Calculated properties

Compound & Space group & Case & Method & Remark & Result \\
\hline
InGaZnO4 & P2/m & Mg on Zn's site next to interstitial O, Ga and Zn ordered in rows, charge +1, spin 1/2, about Cs symmetry, nucleus: In with 5 O at 2.07 to 2.20 Å, 2.59 Å from the atom with the most spin & PBEsol on HSE06 geometries & - & e²Qq/h of ¹¹⁵In 192 MHz; ∫(ρ↑ − ρ↓) dV over the atom's Voronoi cell 0.000 electrons \\
isolated neutral Sc–Ga atom pair & - & lowest electronic state found, classical scattering by the repulsive part of the potential, by centre-of-mass energy & scalar-relativistic r²SCAN & not checked against measurements & diffusion cross section at 100 eV 3.63 Å²; diffusion cross section at 300 eV 2.12 Å²; diffusion cross section at 1000 eV 1.07 Å²; diffusion cross section at 3000 eV 0.544 Å² \\
Ta–O bond cleavage in TaO(OH)$_{2}$-OTaO(OH)$_{2}$ (a cluster model of Ta$_{2}$O$_{5}$) by HCl in aqueous solution & - & 3 further explicit waters, etchant at 1 mol/L, its parts already together, a path on which the metal first binds the new group & PBE0-D3(BJ)/SMD//B3LYP-D4 & this method missed its lab check; rough, as its top isn't a saddle; the metal has fewer neighbors than in many solids, so may react far more easily than its film; the metal may hold too few waters; ωB97M-V's barriers on metals are below measured ones; forms with a further bridge, which can be much lower, were left out & Gibbs free energy barrier at 25 °C (largest rise from the reactants or any preceding minimum) 39.2 kJ mol⁻¹; common logarithm of the transition-state theory (TST) rate per bond per second with 1 molar pre-associated etchant at 25 °C 5.9 \\
wurtzite GaN & P63mc & vacancy of Ga, charge -1, spin 1, about Cs symmetry, nucleus: Ga with 4 N at 1.92 to 1.95 Å, 1.93 Å from the atom with the most spin, mean of 2 alike & PBEsol on HSE06 geometries & - & ∫(ρ↑ − ρ↓) dV over the atom's Voronoi cell 0.000 electrons \\
a-InGaZnO (In:Ga:Zn = 10:1:1) & - & O atom (bonded to 2 In and 1 Ga; 3.73 Å from the defect) at an O vacancy (charge 0; the missing O was bonded to 4 In; nearest metals In at 1.7 Å, In at 2.3 Å, In at 2.6 Å, In at 2.7 Å and Ga at 3.4 Å) & LAK on r²SCAN geometries & such values missed their lab check; a learned potential made the glass; it may ionize in a larger cell & C_Q(¹⁷O) 4.06 MHz \\
hydroxylated monoclinic HfO2(-111), with 2.3 terminal OH and 2.3 bridging OH per nm² & - & reaction O-H* + O-HfBr3* → (O)2HfBr2* + HBr (later ligand exchange; following O-H* + HfBr4 → O-HfBr3* + HBr; the grafted Hf is bonded to two O and one OH of the surface), 1.31 nm² cell & r²SCAN+rVV10 & other bonds change too & change in the reaction energy on including ZPE, with the products fully separated -0.12 eV \\
gaseous NiCl2(NH3) & - & name: amminedichloronickel & B2GP-PLYP-D3(BJ)//ωB97X-D3(BJ) & not checked against measurements & EA (vertical) 2.30 eV; adiabatic electron affinity E$_{ea}$ 2.38 eV; negative-ion vertical detachment energy 2.52 eV \\
Al(C$_{2}$H$_{5}$)$_{3}$I* on γ-TiAl(110) with Al termination & - & - & rev-vdW-DF2 & this method missed its lab check & formation energy relative to Al(s), CH$_{4}$(g), HI(g) and H$_{2}$(g) 2.00 eV \\
C_i near the SiO$_{2}$/4H-SiC interface, polar (0001) and (000-1) faces & - & 0.9 Å into the amorphous SiO2 from interface 2, the C face, (000-1), of 4H-SiC against SiO2, bonded to 2 O + 1 Si at charge +1, bonded to 2 O + 2 Si at charge -2 & TASK & one site in one model; one charge is only metastable; includes a wider rearrangement of the stack; the defect moves or rebonds away from this site; not converged with the cell's size; its depth differs with its charge; the same calculation in HSE06 missed its lab check & E(-1/-2) − E$_{V}$ in terms of the 4H-SiC valence band edge 3.64 eV \\
the reaction CH* + O* → OH* + C* on Ir(211) & - & - & harmonic transition-state theory on optB88-vdW//rev-vdW-DF2 & the same calculation in rev-vdW-DF2 missed its lab check on barriers & log10 k$_{fwd}$ (s⁻¹ per site, unit coverages) at 200 °C -1.2; log10 k$_{fwd}$ (s⁻¹ per site, unit coverages) at 300 °C 1.3; log10 k$_{fwd}$ (s⁻¹ per site, unit coverages) at 400 °C 3.0; common logarithm of the rate constant of the back reaction in s⁻¹ per site, at 300 °C and unit coverages 4.4 \\
Si(100)-(2×1) slab fully F-capped at the dimers, one F per dimer atom & - & etch step (*Si)2(*SiF)GeF + HF(g) → (*Si)(*SiF)GeF2 + *SiH (HF breaking the Ge-Si back bond; Ge in place of the reacting Si atom), 1.18 nm² cell & RPBE//r²SCAN+rVV10 & not checked against measurements & adsorption energy of the unreacted molecule (negative = exothermic) -0.13 eV; reaction energy with the separated reactants as the zero of energy 0.51 eV \\
Ag & Fm-3m & Mg_Ag at the (111) intrinsic stacking fault, relative to its site in the bulk & PBEsol on rescaled r²SCAN geometries (VASP) & not checked against measurements & site energy at 1.2 Å from the fault center (hexagonal stacking) -0.020 eV; E$_{seg}$ (cubic stacking, 3.6 Å from the fault midplane) -0.006 eV \\